PET-OMAD-S (machine-learned potential) gives LiInSe2 (R-3m) a ΔEf of -0.81 eV/atom.
HSE06 predicts that a zirconium atom occupying a copper lattice site (Zr_Cu) in Cu3Pt (Pm-3m) (sublattice concentration 1/24) has a substitution energy of -1.81 eV.
PBEsol+DMFT gives Rh4Mo (I4/mmm) a calculated VBM–CBM gap of 0.00 eV.
r2SCAN+SOC gives the (0001) surface of hexagonal K3Bi (P63/mmc) (5.4 Å film) an electron affinity of 1.82 eV.
PBEsol predicts that a germanium atom occupying a gallium lattice site (Ge_Ga) in GaIn3P4 (P-4m2) (sublattice concentration 1/4) (remark: doubtful) has a substitution energy of 1.18 eV.
LDA predicts that a neutral vacant cobalt site (Va_Co) (16-fold site) in Co5Zr (F-43m) (Co-rich environment, 24 atoms per supercell) (remark: doubtful: it includes the strain energy of another functional's geometry) has a formation enthalpy of 2.10 eV.
HISS gives the (11-20) facet of CuO2Br (R-3m) (4.7 Å thick layer) (remark: doubtful) a VBM depth below vacuum of 6.79 eV.
PBEsol gives the neutral carbon interstitial (C_i) in Zr4Hf3N7 (C2/m) (42-atom supercell, elemental reference states) a formation enthalpy of 4.21 eV.